First-principles data

[r2SCAN meta-GGA] Mg3S2SeTeZn (Pmm2, No. 25): average electron effective mass = 0.25 m_0
[HISS] Hf3S2Se6Zr (Pm, No. 6), ultrathin sheet, layer count 2: average electron effective mass = 0.40 m_0